DFT results

compound, space group, case, theory, remark, result, observed
tetragonal nickel titanium nitride NiTiN2, I41/amd, -, r²SCAN, -, ΔHf -0.92 eV per atom, -
Eu2UP3, Immm, -, r²SCAN, the magnetic order is undecided, largest atom-resolved magnetic moment 6.58 μB; saturation magnetization 1.17 T; magnitude of the spin polarization at the Fermi level 100 %; FM stabilisation energy against the most favourable competing order 2 meV per magnetic atom, -
LaIr2GaSn, P4/nmm, -, r²SCAN, -, shear modulus 37 GPa; Young's modulus 103 GPa, -
tetragonal Cu2BaO2F2, I41, -, r²SCAN, -, calculated band gap Eg 1.29 eV, -
hexagonal Tl3BO3, P63/m, -, r²SCAN, -, crystallographic density Dx 7.94 g/cm3; energy above the convex hull of competing phases -46 meV/atom; cohesion energy 4.43 eV per atom, -
orthorhombic NaH6B, Fdd2, -, HSE, -, magnetization M 0.00 Bohr magnetons per atom, -
hexagonal intermetallic U3IrHg5, P-62m, -, GGA-PBE, -, ΔHf -0.01 eV per atom, -
rhombohedral titanium cobalt phosphide TiCo4P, R3m, -, GGA-PBE, -, crystallographic density Dx 7.59 g/cm3; energy above the convex hull of competing phases 164 meV/atom; cohesion energy 5.22 eV per atom; electronic density of states at the Fermi level N(EF) 1.33 per eV per atom, -
trigonal cobalt manganese fluoride CoMn2F6, P-31m, transition: Curie, "r2SCAN+U fit to orders, Monte Carlo", -, Curie temperature from energy mapping 72 K, -
orthorhombic intermetallic LaMnAl, Imma, -, r²SCAN, -, ΔHf -0.31 eV per atom, -
monoclinic rubidium manganese oxide Rb3MnO3, C2/m, -, r²SCAN, -, ΔHf -1.62 eV per atom, -
luberoite (Pt5Se4), -, -, r²SCAN, -, crystallographic density Dx 12.69 g/cm3; energy above the convex hull of competing phases -39 meV/atom; cohesion energy 4.65 eV per atom; electronic density of states at the Fermi level N(EF) 0.31 per eV per atom, "density = 13.02 g/cm³ (luberoite, calculated from X-ray cell)"
monoclinic lithium silver lutetium chloride Li2AgLuCl6, C2, -, r²SCAN, -, ΔHf -1.97 eV per atom, -
monoclinic AuI2Cl, Cm, -, HSE, -, calculated band gap Eg 1.61 eV, -
NaCuFe2S4, I-4, -, r²SCAN, -, magnetization M 0.00 Bohr magnetons per atom, -
triclinic indium tantalum oxide In3Ta5O17, P-1, -, r²SCAN, -, ΔHf -2.75 eV per atom, -
monoclinic TaLa2SbO8, C2, -, GGA-PBEsol, -, crystallographic density Dx 7.17 g/cm3, -
tetragonal strontium manganese oxide SrMn2O4, I41/a, -, r²SCAN, -, calculated band gap Eg 2.29 eV, -
rhombohedral thallium thulium telluride TlTmTe2, R-3m, -, r2SCAN+rVV10, -, cell volume per atom 33.4 Å³/atom, -
cubic sodium magnesium nickel hydride NaMgNiH6, F-43m, -, r²SCAN, -, magnetization M 0.00 Bohr magnetons per atom, -
tetragonal MoCdTeO6, P-421m, -, HSE, -, calculated band gap Eg 4.37 eV, band gap = 3.59 eV (tetragonal)
spinel Mn2MgO4, I41/amd, "gap: HSE06, wavelength: 589, thickness: 500", r2SCAN+U, -, calculated Kane parameter Ep for the transition across the lowest direct bandgap 0.14 eV, -
tetragonal rubidium lead bromide RbPb2Br5, I4/mcm, -, r²SCAN, -, shear modulus 10 GPa; Young's modulus 24 GPa, -
LuPaRh2, Amm2, -, r²SCAN, -, crystallographic density Dx 12.61 g/cm3; cohesion energy 6.30 eV per atom; electronic density of states at the Fermi level N(EF) 0.771 per eV per atom, -
HfSiO4, I41/amd, -, HSE, -, calculated min. direct gap 7.61 eV; crystallographic density Dx 6.94 g/cm3; energy above the convex hull of competing phases -22 meV/atom, "density = 6.976 g/cm³ (hafnon, X-ray)"
Cs2HgCl4, Ama2, -, r²SCAN, -, magnetization M 0.00 Bohr magnetons per atom, -
RuBr2Cl6, P-1, -, r2SCAN+rVV10, -, cell volume per atom 27.5 Å³/atom, -
trigonal iridium boride Ir10B, P3m1, -, r²SCAN, -, cell volume per atom 13.6 Å³/atom, -
hexagonal scandium beryllium carbide Sc2Be3C3, P63/mmc, -, GGA-PBE, -, crystallographic density Dx 3.32 g/cm3; energy above the convex hull of competing phases -30 meV/atom; cohesion energy 5.79 eV per atom; electronic density of states at the Fermi level N(EF) 0.05 per eV per atom, -
CsHgSbSe3, P21/c, -, r2SCAN+rVV10, -, magnetization M 0.00 Bohr magnetons per atom, -
NaBeAsO4, R-3m, -, r2SCAN+rVV10, -, incompressibility 83 GPa, -
LiNi2O4, Imma, -, r2SCAN+U, -, energy above the convex hull of competing phases 198 meV/atom; electronic density of states at the Fermi level N(EF) 0.23 per eV per atom, -